Computed values

[PBEsol ΔSCF on r²SCAN+rVV10 geometries] α-cristobalite SiO2(101) with 4.9 single silanols per nm², O atom (in H3O2Si; bonded to H and O; accepting an H bond from O, donating an H bond to O) of the adsorbed product of the step O-SiH3* + H2O2 → O-SiH2(OOH)* + H2 (earlier: SiH3(NiPr2) binds at O-H and loses NiPr2 as HNiPr2), coverage 0.61 per nm² (remark: its lab check passed, but had no case like this; the product may have lower forms; less sure, as electrons probably drifted into a level that the hole pulls down): O 1s core-level binding energy (CLBE, from the surface's pre-adsorption vacuum level, aligned to one measured peak) = 539.50 eV, O 1s core-level shift with respect to the substrate line = 1.55 eV
[PBEsol ΔSCF on r²SCAN+rVV10 geometries] HfO2(-111) (monoclinic, hydroxylated, 2.3 terminal OH + 2.3 bridging OH + 2.3 H2O per nm²), F atom (bonded to C; one of 6 alike) of intact adsorbed hexafluoroacetylacetone (enol), coverage 0.76 per nm² (remark: not checked against measurements; at best metastable, as a reacted form is lower; a bond of the surface opens): core-level F 1s binding-energy shift relative to F bonded to C in gaseous Hhfac, a mean over 6 such atoms = -1.83 eV